Compound & System & Functional & Remark & Binding energy (positive if bound) relative to interstitial H 8.3 Å into the Si (Fermi level at the VBM of Si) [eV] & Binding energy (positive if bound) relative to interstitial H 8.3 Å into the Si (Fermi level at mid-gap of Si) [eV] & Binding energy (positive if bound) relative to interstitial H 8.3 Å into the Si (Fermi level at the CBM of Si) [eV] \\
\hline
Pt_Si–H near the SiO2-on-Si(001) interface, model 3 & 3.4 Å on the silicon side of interface no. 1 & HSE06 hybrid DFT & one site in one model; not checked against measurements & 1.06 & 1.48 & 1.59 \\